compound & symmetry & system & method & remark & result \\
\hline
CSi$_{3}$ & P-4m2 & - & GGA-PBEsol & - & mean density of states in a window of roughly ±0.4 eV centred on E$_{F}$ 0.134 states/eV per atom \\
NbHf$_{5}$C$_{2}$N$_{4}$ & P-3m1 & Zr$_{Hf}$ defect (site 1 of 3), 6.67% Zr & DFT-LDA & - & mean density of states in a window of roughly ±0.4 eV centred on E$_{F}$ 0.266 states/eV per atom \\
intermetallic LiPd$_{2}$Sn & Fm-3m & - & vdW-DF-cx & - & mean density of states in a window of roughly ±0.4 eV centred on E$_{F}$ 0.407 states/eV per atom \\
MoW$_{2}$N$_{3}$ (molybdenum tungsten nitride) & P31c & - & r²SCAN & - & mean density of states in a window of roughly ±0.4 eV centred on E$_{F}$ 0.532 states/eV per atom \\
post-perovskite calcium iridate & - & Ta$_{Ir}$ defect, 1 in 6 & r²SCAN & - & mean density of states in a window of roughly ±0.4 eV centred on E$_{F}$ 0.259 states/eV per atom; electron spin polarization in an energy window around E$_{F}$ -46.16 %; highest spin magnetic moment among all atomic sites 0.401 Bohr magnetons \\
intermetallic TaNb$_{3}$Al$_{12}$ & Pmmm & Ge$_{Al}$ defect (site 6 of 6), 8.33% Ge & GGA-PBEsol & - & mean density of states in a window of roughly ±0.4 eV centred on E$_{F}$ 0.250 states/eV per atom \\
Pt$_{2}$GeSi & Pmma & neutral V$_{Pt}$ defect (next to 2 Ge and 4 Si), 32-atom cell & GGA-PBEsol & - & mean density of states in a window of roughly ±0.4 eV centred on E$_{F}$ 0.231 states/eV per atom \\
NbTaS$_{3}$Se & P3m1 & Al$_{Nb}$ defect, 1 in 4 & DFT-LDA & - & mean density of states in a window of roughly ±0.4 eV centred on E$_{F}$ 0.586 states/eV per atom \\
pentatantalum trisilicide & Fmmm & neutral V$_{Ta}$ defect (11-fold site), 32-atom cell & GGA-PBE & - & mean density of states in a window of roughly ±0.4 eV centred on E$_{F}$ 0.357 states/eV per atom \\
HfTaSi4 & Pmma & - & AM05 & - & mean density of states in a window of roughly ±0.4 eV centred on E$_{F}$ 0.381 states/eV per atom \\
LaY$_{2}$Se$_{3}$ (lanthanum yttrium selenide) & Immm & - & GGA-PBEsol & - & mean density of states in a window of roughly ±0.4 eV centred on E$_{F}$ 0.525 states/eV per atom; directionally averaged bare plasma frequency 5.476 eV; ρ$_{0λ}$ averaged over transport directions 12.11 10⁻¹⁶ Ω m²; excess enthalpy over a mechanical mixture of Fm-3m LaSe and Fm-3m YSe 10.09 meV atom⁻¹ \\
Mg2Mn2N & P4/mmm & neutral Mg vacancy, 30-atom cell & GGA-PBE & not the ground state; doubtful & mean density of states in a window of roughly ±0.4 eV centred on E$_{F}$ 0.680 states/eV per atom; electron spin polarization in an energy window around E$_{F}$ -15.94 %; total magnetization of the cell 19.04 Bohr magnetons; highest spin magnetic moment among all atomic sites 3.739 Bohr magnetons \\
intermetallic NiTi$_{2}$ & Fm-3m & - & GGA-PBE & - & mean density of states in a window of roughly ±0.4 eV centred on E$_{F}$ 1.619 states/eV per atom \\
W$_{2}$GeSi$_{3}$ & Cmmm & - & GGA-PBEsol & - & mean density of states in a window of roughly ±0.4 eV centred on E$_{F}$ 0.161 states/eV per atom \\
Zr$_{2}$Ta$_{5}$C$_{7}$ (zirconium tantalum carbide) & P-1 & Hf$_{Ta}$ defect (site 1 of 3), 1 in 10 & GGA-PBE & - & mean density of states in a window of roughly ±0.4 eV centred on E$_{F}$ 0.280 states/eV per atom \\
MoTaS$_{3}$Se & P3m1 & - & optB88-vdW & - & mean density of states in a window of roughly ±0.4 eV centred on E$_{F}$ 0.360 states/eV per atom \\